Simulation summary

compound	space group	theory	total magnetic moment per atom [μB/atom]
YPt2Si2	P4/nmm	r2SCAN	0.00